Computed values

Task: estimate the r2SCAN+rVV10 result for Cs2PbMgBr6 [Fm-3m, cubic].
Answer: magnetization M 0.00 μB/atom

Task: estimate the r2SCAN result for K3AlC6 [Pm-3m, cubic].
Answer: magnetization M 0.00 μB/atom

Q: What does r2SCAN+rVV10 give for Ni2FeCl7 [P-1, triclinic]?
A: The magnetization M is 0.10 μB/atom.

Q: What does r2SCAN give for Cr3ReB2 [Fdd2]?
A: The magnetization M is 0.00 μB/atom.

Q: What does r2SCAN+rVV10 give for MgMn2Sb2 [P42/nmc, tetragonal]?
A: The magnetization M is 0.00 μB/atom.

Task: estimate the r2SCAN result for SrRhH8 [I4mm, tetragonal].
Answer: magnetization M 0.00 μB/atom

Task: estimate the r2SCAN result for CsK2Sb [Fm-3m].
Answer: magnetization M 0.00 μB/atom

Task: estimate the r2SCAN+rVV10 result for ordered CaBr0.5Cl1.5 [C2, monoclinic].
Answer: magnetization M 0.00 μB/atom

Q: What does r2SCAN+rVV10 give for HfZr2I6 [C2/m, monoclinic]?
A: The magnetization M is 0.00 μB/atom.

Task: estimate the r2SCAN result for GdLuGe [Pnma, orthorhombic].
Answer: magnetization M 2.97 μB/atom

Task: estimate the r2SCAN result for Li2RhPb [F-43m].
Answer: magnetization M 0.00 μB/atom

Task: estimate the r2SCAN result for LiFeNi2 [Fm-3m, cubic].
Answer: magnetization M 1.17 μB/atom

Task: estimate the r2SCAN result for (NS2F4)(AsF6) [P21, monoclinic].
Answer: magnetization M 0.00 μB/atom

Q: What does r2SCAN give for Li2Si2O5 [C2]?
A: The magnetization M is 0.00 μB/atom.

Q: What does r2SCAN give for B2 TiRh?
A: The magnetization M is 0.00 μB/atom.

Task: estimate the r2SCAN result for Zr6Rh2Cu [I4/mcm, tetragonal].
Answer: magnetization M 0.00 μB/atom

Q: What does r2SCAN+rVV10 give for Pb2OsBr6 [P21/c, monoclinic]?
A: The magnetization M is 0.00 μB/atom.

Q: What does r2SCAN+rVV10 give for K2CuVS4 [Fddd, orthorhombic]?
A: The magnetization M is 0.00 μB/atom.

Q: What does r2SCAN give for orthorhombic BaCu2Se2?
A: The magnetization M is 0.00 μB/atom.

Q: What does r2SCANh give for RbMg2Se2Br [Pmc21]?
A: The magnetization M is 0.00 μB/atom.

Task: estimate the optB86b-vdW result for MoSeS [P3m1].
Answer: magnetization M 0.00 μB/atom

Q: What does r2SCAN+U give for BaYFe4O7 [C2, monoclinic]?
A: The magnetization M is 0.00 μB/atom.

Task: estimate the r2SCAN result for IrCuAu2Be2 [P4/mmm, tetragonal].
Answer: magnetization M 0.00 μB/atom

Q: What does r2SCAN+U give for CaMnO3 (calcium manganese oxide) [Pnma, orthorhombic]?
A: The magnetization M is 0.00 μB/atom.

Task: estimate the r2SCAN+U result for Mg2CoMnO4 [R3m, rhombohedral].
Answer: magnetization M 0.00 μB/atom

Q: What does r2SCAN give for K3Mg2F7 [I4/mmm, tetragonal]?
A: The magnetization M is 0.00 μB/atom.

Task: estimate the r2SCAN+U result for Sr2MnReO6 [Fm-3m, cubic].
Answer: magnetization M 0.40 μB/atom
Experimentally, Sr2MnReO6 (double perovskite, P21/c) has a saturation moment per atom of 0.28 μB (4.2 K, at 5 T).

Task: estimate the r2SCAN result for Fe7Pt2Ga [Cmmm, orthorhombic].
Answer: magnetization M 2.05 μB/atom

Task: estimate the HSE06 result for Pb2ZnF6 [C2/c, monoclinic].
Answer: magnetization M 0.00 μB/atom

Task: estimate the PBE result for Cu3NbS4 [P-42m].
Answer: magnetization M 0.00 μB/atom

Task: estimate the r2SCAN result for Tl2SrCl4 [P4/mmm, tetragonal].
Answer: magnetization M 0.00 μB/atom

Task: estimate the PBE result for Ba2MgGe2 [P4/mbm].
Answer: magnetization M 0.00 μB/atom